Computed values

We ran HSE06@PBE on a two-dimensional structure of GaS and found that its ionization energy is 6.80 eV.
We ran DFT (PBEsol) on a sheet of Sn2GeSe6 (+1.5% biaxial strain in its plane) and found that its ionization energy is 5.98 eV.
We ran DFT (r2SCAN) on a two-dimensional structure of Ti$_2$Se$_3$S (+4.5% biaxial strain in its plane) and found that its ionization energy is 6.58 eV.
When a two-dimensional structure of AlIn$_4$GaS$_6$ (on the lattice of AlIn4GaSe6) is calculated with r2SCAN+D4 (remark: doubtful), the ionization energy is 6.21 eV.
We ran DFT (PBE) on a two-dimensional structure of WMoSe$_4$ (on the lattice of WMoS4) and found that its ionization energy is 4.97 eV.
When a two-dimensional structure of NbReS$_4$ is calculated with hybrid DFT (HSE06), the ionization energy is 4.30 eV.
We ran DFT (PBEsol) on a two-dimensional structure of SrSnF$_2$I$_2$ (on the lattice of CaSnF2I2) (remark: doubtful) and found that its ionization energy is 6.04 eV.
When a two-dimensional structure of PbSO$_4$ is calculated with revPBE, the ionization energy is 6.97 eV.
When a sheet of ZrSSe (+1% biaxial strain in its plane) is calculated with DFT (PBE) (remark: doubtful), the ionization energy is 5.89 eV.
When a two-dimensional structure of GeSn$_2$S$_3$Se$_3$ is calculated with MS2 (remark: doubtful), the ionization energy is 6.49 eV.
When a two-dimensional structure of MoW$_3$Se$_8$ (+2% biaxial strain in its plane) is calculated with DFT (PBE), the ionization energy is 5.26 eV.
We ran optB86b-vdW on a sheet of PbPS3 and found that its ionization energy is 6.25 eV.
We ran DFT (r2SCAN) on a two-dimensional structure of W$_3$S$_4$Se$_2$ (remark: doubtful) and found that its ionization energy is 5.46 eV.
We ran WC on a two-dimensional structure of Hf$_3$SnS$_8$ and found that its ionization energy is 6.55 eV.
When a two-dimensional structure of SnSSe (+0.8% biaxial strain in its plane) is calculated with hybrid DFT (HSE06) (remark: doubtful), the ionization energy is 6.92 eV.
When a two-dimensional structure of GeSb$_2$Te$_4$ (+1% biaxial strain in its plane) is calculated with hybrid DFT (HSE06) (remark: doubtful), the ionization energy is 4.79 eV.
When a two-dimensional structure of MoS$_2$ is calculated with DFT (r2SCAN), the ionization energy is 6.09 eV.
When a two-dimensional structure of Co$_2$Cl$_3$Br$_3$ is calculated with DFT (PBE) (remark: doubtful), the ionization energy is 6.58 eV.
We ran DFT (r2SCAN) on a two-dimensional structure of GaTe and found that its ionization energy is 5.18 eV.
When a two-dimensional structure of SbAlSe$_2$Te (on the lattice of SbScSe2Te) is calculated with hybrid DFT (HSE06) (remark: doubtful), the ionization energy is 5.39 eV.
We ran DFT (PBE) on a two-dimensional structure of SnO (+2.4% biaxial strain in its plane) and found that its ionization energy is 5.34 eV.
We ran DFT (PBEsol) on a two-dimensional structure of GeSnSe$_4$ (on the lattice of ZrSnSe4) and found that its ionization energy is 5.85 eV.
We ran AM05 on a two-dimensional structure of WMo$_2$Re$_2$S$_{10}$ (+3.6% biaxial strain in its plane) and found that its ionization energy is 4.90 eV.
We ran DFT (PBEsol) on a sheet of WSeTe (-0.5% biaxial strain in its plane) (remark: doubtful) and found that its ionization energy is 5.32 eV.